Simulation summary

Q: What does r2SCAN+rVV10 give for aluminum and tantalum co-doped HfO2, monoclinic P21/c polymorph, 3.12% and 3.12% of cation sites respectively (fully relaxed, single Hf30AlTaO64 SQS) (remark: not checked against measurements)?
A: The Hill bulk modulus is 197 GPa and the Hill shear modulus is 102 GPa.

Q: What does r2SCAN+rVV10 give for HfO2 (polar orthorhombic, No. 29) doped with Al and V on 3.12% and 3.12% of the cation sites respectively (fully relaxed, single Hf30AlVO64 SQS) (remark: not checked against measurements)?
A: The Hill bulk modulus is 201 GPa and the Hill shear modulus is 107 GPa.

Task: estimate the DFT (r2SCAN) result for Hf0.5Zr0.5O2:Co (Pca2₁, 6.25% cation-site substitution, 3.12% of O sites vacant for charge balance) (fully relaxed, single Hf15Zr15Co2O62 SQS) (remark: not checked against measurements).
Answer: Hill bulk modulus 206 GPa and Hill shear modulus 96 GPa

Task: estimate the DFT-PBEsol result for polar orthorhombic (Pca21) HfO2 with Zr on 50% of the cation sites, with the dopants filling adjacent cation planes in turn, normal to the polar phase's b axis (stress-free, Hf16Zr16O64 cell) (remark: not checked against measurements).
Answer: Hill bulk modulus 215 GPa and Hill shear modulus 109 GPa

Task: estimate the r2SCAN+rVV10 result for lanthanum- and titanium-doped Pca2_1 ZrO2 with the two dopants on 6.25% and 3.12% of the cation sites respectively and 1.56% of the O sites vacant for charge compensation (fully relaxed, single Zr29La2TiO63 SQS) (remark: not checked against measurements).
Answer: Hill bulk modulus 185 GPa and Hill shear modulus 93 GPa

Q: What does r2SCAN+rVV10 give for lanthanum- and scandium-doped Pca2_1 Hf0.5Zr0.5O2 with the two dopants on 6.25% and 6.25% of the cation sites respectively and 3.12% of the O sites vacant for charge compensation (fully relaxed, single Hf14Zr14La2Sc2O62 SQS) (remark: not checked against measurements; the polar phase is strongly distorted)?
A: The Hill bulk modulus is 205 GPa and the Hill shear modulus is 87 GPa.

Q: What does DFT (LDA) give for polar orthorhombic (Pca21) Hf0.75Zr0.25O2 with uncompensated vacancies on 3.12% of the O sites (stress-free, one quasi-random Hf24Zr8O62 cell) (remark: not checked against measurements)?
A: The Hill bulk modulus is 224 GPa and the Hill shear modulus is 113 GPa.

Task: estimate the DFT (r2SCAN) result for polar orthorhombic (Pca2_1) HfO2, W on 12.5% of cation sites, compensating cation vacancies on 6.25% of cation sites (fully relaxed, single Hf26W4O64 SQS) (remark: not checked against measurements; uncertain, as one strain is very soft).
Answer: Hill bulk modulus 143 GPa and Hill shear modulus 71 GPa

Task: estimate the r2SCAN+rVV10 result for tetragonal (P42/nmc) HfO2 with Gd on 6.25% of the cation sites and F on 3.12% of the anion sites (stress-free, one quasi-random Hf30Gd2O62F2 cell) (remark: not checked against measurements; the tetragonal cell is distorted, and is tetragonal only on average).
Answer: Hill bulk modulus 196 GPa and Hill shear modulus 66 GPa

Task: estimate the DFT (LDA) result for polar orthorhombic (Pca21) Hf0.5Zr0.5O2 with S on 3.12% of the anion sites (fully relaxed, single Hf16Zr16O62S2 SQS) (remark: not checked against measurements).
Answer: Hill bulk modulus 221 GPa and Hill shear modulus 106 GPa

Q: What does r2SCAN+rVV10 give for polar o-phase Hf0.5Zr0.5O2 (Pca2_1) doped with Al on 6.25% of cation sites, with 1.56% of the O sites vacant for charge compensation and a further 3.12% vacant uncompensated (fully relaxed, single Hf15Zr15Al2O61 SQS) (remark: not checked against measurements; uncertain, as one strain is very soft)?
A: The Hill bulk modulus is 201 GPa and the Hill shear modulus is 95 GPa.

Task: estimate the DFT (r2SCAN) result for polar Pca2₁ HfO2 with cation-site V and anion-site N fractions of 3.12% and 1.56% respectively (fully relaxed, single Hf31VO63N SQS) (remark: not checked against measurements).
Answer: Hill bulk modulus 204 GPa and Hill shear modulus 112 GPa

Q: What does r2SCAN+rVV10 give for monoclinic (P21/c) HfO2 with Y on 3.12% of the cation sites and Nb on 3.12% of the cation sites (stress-free, one quasi-random Hf30YNbO64 cell) (remark: not checked against measurements)?
A: The Hill bulk modulus is 185 GPa and the Hill shear modulus is 102 GPa.

Task: estimate the r2SCAN+rVV10 result for Gd,Sc-codoped t-HfO2 (P42/nmc) with 3.12% Gd and 3.12% Sc on the cation sublattice and 1.56% of O sites vacant for charge compensation (fully relaxed, single Hf30GdScO63 SQS) (remark: not checked against measurements; the tetragonal cell is distorted, and is tetragonal only on average).
Answer: Hill bulk modulus 176 GPa and Hill shear modulus 60 GPa

Task: estimate the r2SCAN+rVV10 result for HfO2:Bi (Pca2₁, 6.25% cation-site substitution, 1.56% of O sites vacant for charge balance) (fully relaxed, single Hf30Bi2O63 SQS) (remark: not checked against measurements).
Answer: Hill bulk modulus 210 GPa and Hill shear modulus 109 GPa

Q: What does DFT (LDA) give for lanthanum- and titanium-doped Pca2_1 Hf0.5Zr0.5O2 with the two dopants on 6.25% and 3.12% of the cation sites respectively and 1.56% of the O sites vacant for charge compensation (fully relaxed, single Zr15Hf14La2TiO63 SQS) (remark: not checked against measurements)?
A: The Hill bulk modulus is 213 GPa and the Hill shear modulus is 100 GPa.

Q: What does r2SCAN+rVV10 give for ZrO2:Cr (6.25 cat%) in the monoclinic P21/c phase with compensating V_O on 1.56% of sites (fully relaxed, single Zr30Cr2O63 SQS) (remark: not checked against measurements)?
A: The Hill bulk modulus is 190 GPa and the Hill shear modulus is 87 GPa.

Q: What does DFT-PBEsol give for ZrO2:Dy (Pca2₁, 12.5% cation-site substitution, 3.12% of O sites vacant for charge balance) (fully relaxed, single Zr28Dy4O62 SQS) (remark: not checked against measurements; a more distorted form of the stress-free polar phase is lower)?
A: The Hill bulk modulus is 202 GPa and the Hill shear modulus is 86 GPa.

Q: What does r2SCAN+rVV10 give for gadolinium- and cerium-doped Pca2_1 ZrO2 with the two dopants on 6.25% and 3.12% of the cation sites respectively and 1.56% of the O sites vacant for charge compensation (fully relaxed, single Zr29Gd2CeO63 SQS) (remark: not checked against measurements)?
A: The Hill bulk modulus is 205 GPa and the Hill shear modulus is 96 GPa.

Q: What does hybrid DFT (HSE06) give for HfO2:Zn (Pca2₁, 9.38% cation-site substitution, 4.69% of O sites vacant for charge balance) (fully relaxed, single Hf29Zn3O61 SQS) (remark: not checked against measurements)?
A: The Hill bulk modulus is 196 GPa and the Hill shear modulus is 91 GPa.

Q: What does DFT (LDA) give for Hf0.25Zr0.75O2:Sc (Pca2₁, 6.25% cation-site substitution, 1.56% of O sites vacant for charge balance) (fully relaxed, single Zr23Hf7Sc2O63 SQS) (remark: not checked against measurements)?
A: The Hill bulk modulus is 225 GPa and the Hill shear modulus is 105 GPa.

Q: What does r2SCAN+rVV10 give for the monoclinic P21/c polymorph of ZrO2 doped with yttrium (12.5% of metal sites, each cation plane normal to the polar phase's b axis filled before the adjacent one is started) and compensated by oxygen vacancies (3.12% of oxygen sites) (Zr28Y4O62 cell at its equilibrium lattice parameters) (remark: not checked against measurements)?
A: The Hill bulk modulus is 165 GPa and the Hill shear modulus is 83 GPa.

Q: What does r2SCAN+rVV10 give for monoclinic (P21/c) HfO2 with La on 3.12% of the cation sites, Gd on 3.12% of the cation sites and compensating vacancies on 1.56% of the O sites (stress-free, one quasi-random Hf30LaGdO63 cell) (remark: not checked against measurements)?
A: The Hill bulk modulus is 173 GPa and the Hill shear modulus is 96 GPa.

Task: estimate the r2SCAN+rVV10 result for tetragonal (P42/nmc) Hf0.5Zr0.5O2 with S on 6.25% of the anion sites (fully relaxed, single Hf16Zr16O60S4 SQS) (remark: not checked against measurements; the tetragonal cell is distorted, and is tetragonal only on average).
Answer: Hill bulk modulus 181 GPa and Hill shear modulus 61 GPa

Q: What does r2SCAN+rVV10 give for lanthanum and tantalum co-doped HfO2, monoclinic P21/c polymorph, 6.25% and 6.25% of cation sites respectively (fully relaxed, single Hf28La2Ta2O64 SQS) (remark: not checked against measurements)?
A: The Hill bulk modulus is 162 GPa and the Hill shear modulus is 92 GPa.

Task: estimate the DFT (LDA) result for polar orthorhombic (Pca21) ZrO2 with Sc on 9.38% of the cation sites and V on 9.38% of the cation sites (stress-free, one quasi-random Zr26Sc3V3O64 cell) (remark: not checked against measurements).
Answer: Hill bulk modulus 117 GPa and Hill shear modulus 73 GPa

Task: estimate the r2SCAN+rVV10 result for defective monoclinic HfO2 (P21/c) containing non-charge-compensated O vacancies, 4.69% of O sites (Hf32O61 cell at its equilibrium lattice parameters) (remark: not checked against measurements).
Answer: Hill bulk modulus 175 GPa and Hill shear modulus 100 GPa

Q: What does DFT-PBEsol give for ZrO2 (polar orthorhombic, No. 29) doped with Zn and Mo on 3.12% and 3.12% of the cation sites respectively (fully relaxed, single Zr30ZnMoO64 SQS) (remark: not checked against measurements)?
A: The Hill bulk modulus is 190 GPa and the Hill shear modulus is 95 GPa.

Task: estimate the DFT (r2SCAN) result for polar orthorhombic (Pca21) Hf0.5Zr0.5O2 with Ge on 6.25% of the cation sites (stress-free, one quasi-random Hf15Zr15Ge2O64 cell) (remark: not checked against measurements; uncertain, as one strain is very soft).
Answer: Hill bulk modulus 183 GPa and Hill shear modulus 92 GPa

Task: estimate the DFT (LDA) result for HfO2:Ni (Pca2₁, 6.25% cation-site substitution, 3.12% of O sites vacant for charge balance) (fully relaxed, single Hf30Ni2O62 SQS) (remark: not checked against measurements; the gap is narrow, which makes responses unsure).
Answer: Hill bulk modulus 225 GPa and Hill shear modulus 103 GPa

Q: What does DFT (LDA) give for polar orthorhombic (Pca21) ZrO2 with 6.25% Ge on the cation sites, the dopants filling adjacent cation planes in turn, normal to the b axis (Zr30Ge2O64 cell at its equilibrium lattice parameters) (remark: not checked against measurements)?
A: The Hill bulk modulus is 216 GPa and the Hill shear modulus is 95 GPa.

Task: estimate the r2SCAN+rVV10 result for polar orthorhombic (Pca2_1) HfO2, Si on 6.25% of cation sites, dopants filling adjacent cation planes in turn, planes normal to the polar phase's c axis (Hf30Si2O64 cell at its equilibrium lattice parameters) (remark: not checked against measurements; uncertain, as one strain is very soft).
Answer: Hill bulk modulus 206 GPa and Hill shear modulus 97 GPa